formula  system  method  remark  E_CBM - E(0/2-) [eV]
interstitial O in a-InGaZnO4 at a reduced density of 5.53 g/cm³  peroxide site, bond lengths at q = 0: O(1)–Ga 1.87 Å, O(1)–Zn 1.95 Å, O(2)–Zn 1.96 and 2.19 Å  r2SCAN meta-GGA  a learned potential made the glass; not checked against measurements, and a related check on crystals missed; the RPA puts such levels lower in energy; one site in one model; includes a lasting rearrangement of the glass  0.90